DFT results

| Formula | Method | La-Si distance to the leaving ligand in the reactant [Å] | Total Wiberg-Mayer bond order to the leaving ligand | Relaxed force constant of the bond that breaks [N/m] | Bader charge on the leaving ligand in the reactant [e] | Electronic dissociation energy to unrelaxed fragments [kJ/mol] |
|---|---|---|---|---|---|---|
| gas-phase reaction LaCp2(SiH3) → LaCp2 + SiH3 | PBE0-D3(BJ) | 3.037 | 0.80 | 71 | -0.60 | 268 |
| gas-phase reaction LaCp2(SiMe3) → LaCp2 + SiMe3 | PBE0-D3(BJ) | 3.045 | 0.80 | 73 | -0.53 | 237 |